Calculated properties

Ge2Pt2Sr (space group P4/nmm) by r²SCAN -> bandwidth of hyperbolic dispersion 0.00 eV, absorptive part ε2 of the interband dielectric function averaged from 800 to 2500 nm 36
La3NPt (space group Pnma) by r²SCAN -> bandwidth of hyperbolic dispersion 0.00 eV, absorptive part ε2 of the interband dielectric function averaged from 800 to 2500 nm 30
HfTiAs2 (space group P-6m2) by r²SCAN -> bandwidth of hyperbolic dispersion 0.00 eV, absorptive part ε2 of the interband dielectric function averaged from 800 to 2500 nm 38
La2MgAg3Ga4 (space group P-4m2) by r²SCAN -> bandwidth of hyperbolic dispersion 0.00 eV, absorptive part ε2 of the interband dielectric function averaged from 800 to 2500 nm 31
ordered CaMg0.5Zn1.5Ag2 (space group P-4m2) by r²SCAN -> bandwidth of hyperbolic dispersion 0.00 eV, absorptive part ε2 of the interband dielectric function averaged from 800 to 2500 nm 38
BaGaMgZn2 (space group Imm2) by r²SCAN -> bandwidth of hyperbolic dispersion 0.00 eV, absorptive part ε2 of the interband dielectric function averaged from 800 to 2500 nm 30
Au4Ba2Si3Zn (space group P-4m2) by r²SCAN -> bandwidth of hyperbolic dispersion 0.00 eV, absorptive part ε2 of the interband dielectric function averaged from 800 to 2500 nm 26
AlCu2PtSc4 (space group R-3m) by r²SCAN -> bandwidth of hyperbolic dispersion 0.00 eV, absorptive part ε2 of the interband dielectric function averaged from 800 to 2500 nm 30
AlSe3Y4 (space group Cmmm) by r2SCAN+rVV10 -> bandwidth of hyperbolic dispersion 0.00 eV, absorptive part ε2 of the interband dielectric function averaged from 800 to 2500 nm 18
Cu4Mg3Sc (space group P4/mmm) by r²SCAN -> bandwidth of hyperbolic dispersion 0.00 eV, absorptive part ε2 of the interband dielectric function averaged from 800 to 2500 nm 37
Hf6NbRh5 (space group Immm) by r²SCAN -> bandwidth of hyperbolic dispersion 0.00 eV, absorptive part ε2 of the interband dielectric function averaged from 800 to 2500 nm 45
AuCuPt (space group Cmcm) by r²SCAN -> bandwidth of hyperbolic dispersion 0.00 eV, absorptive part ε2 of the interband dielectric function averaged from 800 to 2500 nm 29